DFT results

O7Pd2Tl2 [Fd-3m, no. 227] by r²SCAN + spin-orbit coupling -> valence-band spin-splitting energy 0.00 meV, linear spin-splitting coefficient for holes 0.00 eV Å, spin splitting of the conduction band 0.00 meV, coefficient α of the linear-in-k spin splitting in the conduction band 0.00 eV Å
Cu2H3K [Cmcm, no. 63] by r²SCAN + spin-orbit coupling -> valence-band spin-splitting energy 0.00 meV, linear spin-splitting coefficient for holes 0.00 eV Å, spin splitting of the conduction band 0.00 meV, coefficient α of the linear-in-k spin splitting in the conduction band 0.00 eV Å
AsBrF6Pd [P1, no. 1] by r²SCAN + spin-orbit coupling -> valence-band spin-splitting energy 10 meV, spin splitting of the conduction band 6 meV, coefficient α of the linear-in-k spin splitting in the conduction band 0.60 eV Å
rhombohedral antimony(III) selenide by r²SCAN + spin-orbit coupling -> valence-band spin-splitting energy 0.00 meV, linear spin-splitting coefficient for holes 0.00 eV Å, spin splitting of the conduction band 0.00 meV, coefficient α of the linear-in-k spin splitting in the conduction band 0.00 eV Å
Al2CaO6Si [C2/c, no. 15] by r²SCAN + spin-orbit coupling -> valence-band spin-splitting energy 0.00 meV, linear spin-splitting coefficient for holes 0.00 eV Å, spin splitting of the conduction band 0.00 meV, coefficient α of the linear-in-k spin splitting in the conduction band 0.00 eV Å
Ba2BiCdSb [Cmc21, no. 36] by r²SCAN + spin-orbit coupling -> valence-band spin-splitting energy 76 meV, linear spin-splitting coefficient for holes 1.4 eV Å, spin splitting of the conduction band 55 meV, coefficient α of the linear-in-k spin splitting in the conduction band 1.2 eV Å
CsI4Y [C2/c, no. 15] by r²SCAN + spin-orbit coupling -> valence-band spin-splitting energy 0.00 meV, linear spin-splitting coefficient for holes 0.00 eV Å, spin splitting of the conduction band 0.00 meV, coefficient α of the linear-in-k spin splitting in the conduction band 0.00 eV Å
BaGa3LaO7 [Cmm2, no. 35] by r²SCAN + spin-orbit coupling -> valence-band spin-splitting energy 0.00 meV, spin splitting of the conduction band 0.00 meV
C8H4F3N [P21/c, no. 14] by r²SCAN + spin-orbit coupling -> valence-band spin-splitting energy 0.00 meV, linear spin-splitting coefficient for holes 0.00 eV Å, spin splitting of the conduction band 0.00 meV, coefficient α of the linear-in-k spin splitting in the conduction band 0.00 eV Å
Ba2CuLi7N4 [Imm2, no. 44] by r²SCAN + spin-orbit coupling -> valence-band spin-splitting energy 1 meV, spin splitting of the conduction band 16 meV
Ca4O6Pd [R-3c, no. 167] by r²SCAN + spin-orbit coupling -> valence-band spin-splitting energy 0.00 meV, linear spin-splitting coefficient for holes 0.00 eV Å, spin splitting of the conduction band 0.00 meV, coefficient α of the linear-in-k spin splitting in the conduction band 0.00 eV Å
Ta2TeO8 [C2/m] by r²SCAN + spin-orbit coupling -> valence-band spin-splitting energy 0.00 meV, linear spin-splitting coefficient for holes 0.00 eV Å, spin splitting of the conduction band 0.00 meV, coefficient α of the linear-in-k spin splitting in the conduction band 0.00 eV Å
LaO3PdRb [C2/m, no. 12] by r²SCAN + spin-orbit coupling -> valence-band spin-splitting energy 0.00 meV, linear spin-splitting coefficient for holes 0.00 eV Å, spin splitting of the conduction band 0.00 meV, coefficient α of the linear-in-k spin splitting in the conduction band 0.00 eV Å
B2 magnesia by r²SCAN + spin-orbit coupling -> valence-band spin-splitting energy 0.00 meV, linear spin-splitting coefficient for holes 0.00 eV Å, spin splitting of the conduction band 0.00 meV, coefficient α of the linear-in-k spin splitting in the conduction band 0.00 eV Å
C13H12AlCl3N2 [P-1, no. 2] by r²SCAN + spin-orbit coupling -> valence-band spin-splitting energy 0.00 meV, linear spin-splitting coefficient for holes 0.00 eV Å, spin splitting of the conduction band 0.00 meV, coefficient α of the linear-in-k spin splitting in the conduction band 0.00 eV Å
Br3GaTl2 [Immm, no. 71] by r²SCAN + spin-orbit coupling -> valence-band spin-splitting energy 0.00 meV, linear spin-splitting coefficient for holes 0.00 eV Å, spin splitting of the conduction band 0.00 meV, coefficient α of the linear-in-k spin splitting in the conduction band 0.00 eV Å
Mg4N12OP6 [I-43m, no. 217] by r²SCAN + spin-orbit coupling -> valence-band spin-splitting energy 0.00 meV, spin splitting of the conduction band 0.00 meV
MoO6PbSe [P-1, no. 2] by r²SCAN + spin-orbit coupling -> valence-band spin-splitting energy 0.00 meV, linear spin-splitting coefficient for holes 0.00 eV Å, spin splitting of the conduction band 0.00 meV, coefficient α of the linear-in-k spin splitting in the conduction band 0.00 eV Å
YZrO3 [C2] by r²SCAN + spin-orbit coupling -> valence-band spin-splitting energy 3 meV, spin splitting of the conduction band 0.00 meV
AsNaSe3 [P21, no. 4] by r²SCAN + spin-orbit coupling -> valence-band spin-splitting energy 40 meV, spin splitting of the conduction band 0.00 meV, coefficient α of the linear-in-k spin splitting in the conduction band 0.12 eV Å
MoNaO4Rb [P21/m, no. 11] by r²SCAN + spin-orbit coupling -> valence-band spin-splitting energy 0.00 meV, linear spin-splitting coefficient for holes 0.00 eV Å, spin splitting of the conduction band 0.00 meV, coefficient α of the linear-in-k spin splitting in the conduction band 0.00 eV Å
CuS2Y [P-421m, no. 113] by r²SCAN + spin-orbit coupling -> valence-band spin-splitting energy 0.00 meV, spin splitting of the conduction band 0.00 meV
N3WY [Cmcm, no. 63] by r²SCAN + spin-orbit coupling -> valence-band spin-splitting energy 0.00 meV, linear spin-splitting coefficient for holes 0.00 eV Å, spin splitting of the conduction band 0.00 meV, coefficient α of the linear-in-k spin splitting in the conduction band 0.00 eV Å
indium monotelluride [C2/m, no. 12] by r²SCAN + spin-orbit coupling -> valence-band spin-splitting energy 0.00 meV, linear spin-splitting coefficient for holes 0.00 eV Å, spin splitting of the conduction band 0.00 meV, coefficient α of the linear-in-k spin splitting in the conduction band 0.00 eV Å
BaH6Zn2 [C2/m, no. 12] by r²SCAN + spin-orbit coupling -> valence-band spin-splitting energy 0.00 meV, linear spin-splitting coefficient for holes 0.00 eV Å, spin splitting of the conduction band 0.00 meV, coefficient α of the linear-in-k spin splitting in the conduction band 0.00 eV Å
Pb2Bi2Se5 [P-3m1] by r²SCAN + spin-orbit coupling -> valence-band spin-splitting energy 0.00 meV, linear spin-splitting coefficient for holes 0.00 eV Å, spin splitting of the conduction band 0.00 meV, coefficient α of the linear-in-k spin splitting in the conduction band 0.00 eV Å
Li3ScSe3 [R-3, no. 148] by r²SCAN + spin-orbit coupling -> valence-band spin-splitting energy 0.00 meV, linear spin-splitting coefficient for holes 0.00 eV Å, spin splitting of the conduction band 0.00 meV, coefficient α of the linear-in-k spin splitting in the conduction band 0.00 eV Å
Sr3Ga2N4 [C2/c] by r²SCAN + spin-orbit coupling -> valence-band spin-splitting energy 0.00 meV, linear spin-splitting coefficient for holes 0.00 eV Å, spin splitting of the conduction band 0.00 meV, coefficient α of the linear-in-k spin splitting in the conduction band 0.00 eV Å
C3H9NOSi [P21/c] by r²SCAN + spin-orbit coupling -> valence-band spin-splitting energy 0.00 meV, linear spin-splitting coefficient for holes 0.00 eV Å, spin splitting of the conduction band 0.00 meV, coefficient α of the linear-in-k spin splitting in the conduction band 0.00 eV Å
KLaSe2 [P63/mmc, no. 194] by r²SCAN + spin-orbit coupling -> valence-band spin-splitting energy 0.00 meV, linear spin-splitting coefficient for holes 0.00 eV Å, spin splitting of the conduction band 0.00 meV, coefficient α of the linear-in-k spin splitting in the conduction band 0.00 eV Å
Cs2BaCeO4 [P2/m] by r²SCAN + spin-orbit coupling -> valence-band spin-splitting energy 0.00 meV, linear spin-splitting coefficient for holes 0.00 eV Å, spin splitting of the conduction band 0.00 meV, coefficient α of the linear-in-k spin splitting in the conduction band 0.00 eV Å
ordered GeSe0.5S0.5 [P21/m, no. 11] by r²SCAN + spin-orbit coupling -> valence-band spin-splitting energy 0.00 meV, linear spin-splitting coefficient for holes 0.00 eV Å, spin splitting of the conduction band 0.00 meV, coefficient α of the linear-in-k spin splitting in the conduction band 0.00 eV Å